Q: What does HSE06 on r2SCAN geometries give for substitutional N on the Si site at a perfect screw dislocation in SiC (F-43m) (Burgers vector 1/2⟨110⟩, line along ⟨110⟩, core structure: glide set, reconstructed with a double period, one defect per 12.3 Å of line) (remark: not checked against measurements)?
A: The transition level above the bulk valence band (0/-1, in the bulk) is 2.19 eV.

Q: What does r2SCAN give for Zn on Ga's site at the perfect screw dislocation in GaAs (F-43m) (Burgers vector 1/2⟨110⟩, line along ⟨110⟩, core structure: glide set, reconstructed with a double period, one defect per 16.0 Å of line) (remark: not checked against measurements)?
A: The transition level above the bulk valence band (+1/-1, at the core) is 0.27 eV.

Q: What does r2SCAN give for substitutional Pt on the Ge site at the 90° Shockley partial dislocation in Ge (Fd-3m) (Burgers vector 1/6⟨112⟩, line along ⟨110⟩, glide plane (111), core structure: glide set, with the single-period reconstruction, one defect per 16.1 Å of line) (remark: not checked against measurements)?
A: The transition level above the bulk valence band (+1/0, in the bulk) is 0.05 eV and the transition level above the bulk valence band (0/-1, in the bulk) is 0.33 eV.